Simulation summary

| compound | symmetry | method | computed minimum direct energy gap [eV] |
|---|---|---|---|
| AlGaAsSb | P3m1 | HSE06@PBE | 0.869 |